compound & space group & case & functional & remark & result \\
\hline
Tl2MnBr4Cl2 & I4/mmm & - & HSE06 & - & max. atomic spin moment m$_s$ 3.357 Bohr magnetons \\
(010) Ni7 Zn3 surface & C2/m, no. 12 & 7.2 Å film & HISS & doubtful: the cells may be in different spin or electronic states, so their differences needn't come from the stated change & DOS near E$_F$ (about ±0.2 eV) 0.196 states/eV per atom; spin polarisation of the electronic states near the Fermi level 8.67 %; max. atomic spin moment m$_s$ 0.975 Bohr magnetons \\
Al2 C4 Ta5 W1 & P-3m1, no. 164 & neutral $\mathrm{Ta_{Al}}$ center, 48-atom cell, from the pure elements & r²SCAN & - & energy of formation 0.8 eV \\
A15 Nb$_3$Sn & - & $\mathrm{Ca_{Nb}}$ center, 1 in 24 & GAM & - & DOS near E$_F$ (about ±0.4 eV) 1.060 states/eV per atom \\
In1 Pd12 Y3 & P4/mmm, no. 123 & - & SG4 & - & DOS near E$_F$ (about ±0.4 eV) 0.672 states/eV per atom \\
(110) Bi1 Nb1 Zr2 surface & P4/mmm, no. 123 & 7.8 Å film & PBEsol & - & DOS near E$_F$ (about ±0.2 eV) 1.135 states/eV per atom \\
Pd7BiAs2 & Fmmm & Ag substituting for Pd (4-fold site), 1 in 21 & r²SCAN & doubtful: the cells may differ in a second way, such as a distortion that only some of them made, so their differences needn't come from the stated change & DOS near E$_F$ (about ±0.4 eV) 0.486 states/eV per atom \\
Sc4PdZnGa2 & - & (11-20) film, about 9 Å thick ({110} on the underlying cubic axes), with Al for the outermost Ga & PBEsol & - & mean nearest-neighbour distance 2.756 Å; z$_{max}$ − z$_{min}$ of the atomic positions 7.355 Å; minimum distance d$_{min}$ from a substitution site to any atom in the rest of the slab 2.875 Å \\
Co1 Te1 Y3 & P2$_1$/m, no. 11 & - & BEEF-vdW & - & computed E$_{gap}$ 0.0 eV \\
Ag2TeS3 & Cc & (010) surface, 5.7 Å film & HISS+SOC & doubtful: it includes the strain energy of another functional's geometry & surface energy per unit area 0.2 J/m² \\
In4SnO8 & C2/m & neutral In vacancy (4-fold site), 26-atom cell & SCAN+rVV10 & - & computed ε(lowest unoccupied) − ε(highest occupied) 0.607 eV \\
(010) ordered LaP$_{0.2}$As$_{0.8}$ surface & Immm, no. 71 & 9.1 Å film & PBEsol & - & computed E$_{gap}$ 0.0 eV \\
Cr5 Mg1 Se8 & I-4m2, no. 119 & $\mathrm{Mo_{Cr}}$ center (4-fold site), 1 in 10 & PBEsol & doubtful: the average over energy may be far from the value at the Fermi level itself, and can even change the other way & DOS near E$_F$ (about ±0.4 eV) 0.347 states/eV per atom; spin polarisation of the electronic states near the Fermi level 69.42 % \\
Ti2Mn3Si & P63/mmc & neutral Si vacancy, 36-atom cell, from the pure elements & HSE06 & doubtful: it includes the strain energy of another functional's geometry & energy of formation 3.9 eV \\
Co4 Hf2 Sc1 Si4 & C2/m, no. 12 & $\mathrm{Zr_{Hf}}$ center, 1 in 6 & PET-OMAD-S (machine-learned potential) & - & substitutional energy 0.0 eV \\
Cu1 Ga1 Y2 & Fm-3m, no. 225 & - & SevenNet-0 (machine-learned potential) & without LO-TO splitting & ω$_{max}$(Γ) 131 cm-1 \\